rVV10 gives Ta3NbSe8 (R-3m) a ΔH$_f$ of -0.72 eV atom⁻¹.
HISS gives Sc$_2$AuIn (P4/mmm, #123) (under 2 GPa pressure) a volume per atom of 20.5 Å³/atom.
PET-OMat-S (machine-learned potential) predicts that Y$_4$PdZn$_2$Al (R$\bar{3}$m, #166) has a Voigt–Reuss–Hill shear modulus of 28.79 GPa, a VRH Young's modulus of 75.51 GPa, an elastic stiffness constant C$_{11}$ of 110.7 GPa, an elastic stiffness constant C$_{12}$ of 51.16 GPa, an elastic stiffness constant C$_{13}$ of 38.19 GPa and an elastic stiffness constant C$_{33}$ of 124.9 GPa.
HSE06+BSE predicts that cubic K$_2$LiAlF$_6$ (Fm$\bar{3}$m, #225) has an E$_b$ (lowest direct exciton) of 1.782 eV and a BSE refractive index at 589 nm of 1.484. In experiments on K2LiAlF6 (phase not stated), the refractive index is 1.391 (single crystal, at 589 nm, in the basal plane).